Simulation summary

intermetallic V$_{4}$RuRh$_{4}$ in No. 139 by r²SCAN → log moment slope with log volume 12.7, hydrostatic bulk modulus 232 GPa
Ca$_{2}$MnPt$_{3}$Ge$_{4}$ (calcium manganese platinum germanide) in No. 115 by r²SCAN → log moment slope with log volume 0.57, hydrostatic bulk modulus 104 GPa